DFT results

Task: estimate the Stillinger-Weber (force field) result for Cd₂Hg₂Se₅Zn(100) in I4̄m2 (slab thickness = 8.5 Å).
Answer: surface energy γ 0.70 J m-2